freestanding (0001)-oriented α-Al2O3 (corundum structure, R-3c) film 7 cation layers thick, indexed on a 4.8 × 4.8 × 13.0 Å cell, 2×2 cell, bare, doped with 1 Ga for Al per 78 Å² cell, dopants in the middle layers / one-shot HSE06 on r²SCAN+rVV10 orbitals and geometries (remark: not checked against measurements) / solution energy (taking up β-Ga2O3 and giving off corundum) 0.209 eV per Ga
self-supporting (101)-cut sheet of tetragonal anatase (I41/amd) TiO2 made up of 6 layers of cations, 2×1 cell, bare, doped with 2 Ga for Ti and 1 O vacancy per 39 Å² cell, dopants in the second cation layer / PBEsol on r²SCAN+rVV10 geometries (remark: not checked against measurements) / solution energy (taking up β-Ga2O3 and giving off rutile TiO2) 0.888 eV per Ga / change in vacuum-level offset upon doping (face nearer the dopants minus far face) -0.08 eV